At the PBEsol ΔSCF on r2SCAN+rVV10 geometries level, a surface N atom (bonded to H and 2 Si; level with the adsorbate-free surface's top heavy atom) beside reacted HCl (split into Cl (on Si) and H (on N)) on bare β-Si3N4(10-10) (coverage 0.76 per nm²) (remark: its lab check passed, but had no case like this; other products may be lower) shows a N 1s BE (vs. E_vac of the adsorbate-free surface, one-point calibration to experiment) of 403.49 eV and a ΔBE(N 1s) vs. the substrate peak of -0.17 eV.